DFT results

| Compound | Space group | Case | Method | Remark | Result |
|---|---|---|---|---|---|
| beta-silicon nitride | P6₃/m | N vacancy defect next to N-site C, first N site 3-coordinate by Si, mean 1.74 Å, second N site 3-coordinate by Si, mean 1.74 Å, spin-only moments 0 μB (charge -2) and 1 μB (charge -3) | hybrid DFT (HSE06) | the pair isn't bound at some charges | (-3/-2) charge transition level above the VBM 5.60 eV; (-3/-2) charge transition level below the CBM 0.17 eV |
| Nb interstitial in a-Si₃N₄ | - | most stable site in each amorphous cell, cell-averaged | DFT (r2SCAN) | not checked against measurements; a learned potential made the glass; the guest binds to a flaw of the glass in some cells | (+2/+3) charge transition level above the VBM 0.33 eV; (+1/+2) charge transition level above the VBM 1.18 eV; (0/+1) charge transition level above the VBM 1.76 eV |